Computed values

optB88-vdW on rev-vdW-DF2 geometries gives an ordered monolayer of the thiol C18H38S (R-SH → RS* + ½ H2, R = octadecyl) on unfunctionalized RuAl(110) (3.19 molecules per square nanometre, with 2 in the computational cell) (remark: not checked against measurements; r2SCAN+rVV10's magnetism here may be an artefact; noisy by about 0.05 eV) a work function of the uncoated surface of 4.92 eV.

r2SCAN+rVV10 on rescaled rev-vdW-DF2 geometries predicts that F penetration into Rh(100) (10.4 fluorine adatoms per square nanometer (6 per cell), all left on the surface but the most weakly bound, which moves from its best surface site to its best buried site no deeper than 2.15 Å) (remark: not checked against measurements; the saddle leads to a state with another adatom moved) has an overall barrier (without zero-point energy) of 2.54 eV.

r2SCAN+rVV10//rev-vdW-DF2 gives the splitting of surface-bound N₂H₄ into 2 surface-bound NH₂ fragments on the (110) face of molybdenum already carrying 1.8 CH₂CHCHCH₂ per square nanometer (1.12 nm² surface supercell) (remark: the same calculation in rev-vdW-DF2 missed its lab check on clean surfaces' barriers; the layer has a lower arrangement that the search missed; any barrier to entering the layer is left out) an energy of the transition state relative to the gas-phase reactant of -1.15 eV.

harmonic transition-state theory on optB88-vdW//rev-vdW-DF2 gives the splitting of surface-bound CH₃CH₂I into surface-bound C₂H₅ and I on the iridium (111) surface already carrying 1.9 ethylcyclopentadienyl ligands per square nanometer (1.61 nm² surface supercell) (remark: the same calculation in rev-vdW-DF2 missed its lab check on clean surfaces' barriers; any barrier to entering the layer is left out; further bonds break past the saddle) a log10 of the reaction probability per collision from the gas (300 °C, if the layer doesn't block it) of 0.0.

HSE06 predicts that a F–N defect pair (F_O–N_O) in zircon-type HfSiO₄ (ground-state configuration in each charge state) (remark: not checked against measurements) has a lowest principal value of the elastic dipole (positive if it expands the crystal) (charge 0) of 1.5 eV, a middle principal value of the elastic dipole (positive if it expands the crystal) (charge 0) of 2.9 eV and a highest principal value of the elastic dipole (positive if it expands the crystal) (charge 0) of 9.6 eV.

r2SCAN gives Bi on Si's site next to interstitial Cl in diamond cubic Si (Fd-3m) (net spin 1 μB at charge +1 and 0 μB at charge 0) (remark: it has rearranged away from the named sites; one charge is never the lowest (negative U); the pair isn't bound at some charges) a mass-weighted displacement ΔQ between the charge states (+1/0) of 3.87 amu^½ Å and a largest displacement of an atom between the charge states (+1/0) of 0.42 Å.

ωB97M-V//ωB97X-D3(BJ) predicts that the gas-phase dissociative ionization e⁻ + Te(NMe2)(OH) → Te(OH) + NMe2⁺ (rearranged) + 2 e⁻ (remark: not checked against measurements) has a thermochemical threshold energy at 0 K of 7.69 eV.

PBEsol ΔSCF on HSE06 geometries predicts that a C atom (bonded to 1 F at 1.43 Å and 3 Si at 1.90 to 1.96 Å; bonded to the added F; 0.9 Å into the 4H-SiC from the interface at the C face (000-1) of 4H-SiC) at a C dangling bond (backed by three Si) with added F (charge 0; 0.2 Å into the 4H-SiC from the interface at the C face (000-1) of 4H-SiC) in a stack of nitrided SiO2 on the polar faces of 4H-SiC (remark: atoms' shifts narrowly missed their lab check; one small model of the interface) has a core-level C 1s binding-energy shift (relative to the same atom without the defect) of 1.94 eV, an initial-state part of the C 1s shift (relative to the same atom without the defect) of 1.99 eV and a final-state (screening) part of the C 1s shift (relative to the same atom without the defect) of -0.05 eV.

DD-r2SCAN gives a Pd substitutional (Pd_C) in cubic C (Fd-3m, #227) (ground-state configuration in each charge state) a relaxation volume (charge +1, Fermi level at the valence band top) of 12.1 Å³, a relaxation volume (charge +1, Fermi level at the conduction band bottom) of 13.0 Å³, a slope of the formation energy with tensile biaxial strain in the (001) plane (charge +1, Fermi level at the valence band top) of -633 meV/%, a slope of the formation energy with tensile strain under uniaxial stress along [110] (charge +1, Fermi level at the valence band top, minimum over orientations) of -363 meV/% and a slope of the formation energy with tensile strain under uniaxial stress along [110] (charge +1, Fermi level at the valence band top, maximum over orientations) of -263 meV/%.

r2SCAN gives a Zn atom (bonded to 4 O; 3.24 Å from the defect) at interstitial H (charge -1; as a hydroxyl; nearest metals Ga at 2.5 Å, Zn at 2.5 Å, Ga at 2.5 Å, Ga at 2.7 Å and Ga at 2.8 Å) in amorphous Ga-Zn-O with Ga:Zn = 2:1 (remark: such values missed their lab check; a learned potential made the glass; metals trap two of the electrons) a quadrupole coupling C_Q of ⁶⁷Zn of 23.0 MHz and a field-gradient asymmetry η of 0.30.

PBEsol gives O solute at the bcc W Σ13 (510)[001] STGB (1.3 at/nm² of solute) (remark: the same calculation in r2SCAN missed its lab check) a segregation energy from its most stable site in bulk W (negative if bound) (most stable site) of -3.21 eV.

r2SCAN+rVV10 gives the band of the O-H stretch of OH bonded to Al (2 modes per cell) at the reacting site before the step Al-O-H* + Hf(NMe2)4 → Al-O-Hf(NMe2)3* + HNMe2 (earlier: AlMe3 monomer binds at O-H and loses Me as CH4, then H2O replaces the grafted group's Me with OH, releasing CH4 (twice)) on OH-terminated α-cristobalite SiO₂(101) with 4.9 single Si-OH groups per nm² (1.6 nm² supercell) (remark: not checked against measurements) an infrared intensity (per cell, field normal to the surface) of 50 km/mol.